## interfacial Si hop via Si⁰-Si³⁺-O in Si(110)/SiO₂ (model A, entry #8, 2.34 Å Si-Si bond, 134° Si-O-Si angle)
HSE06 (CP2K, on a learned potential's structure) results
reaction energy of the hop: -0.740 eV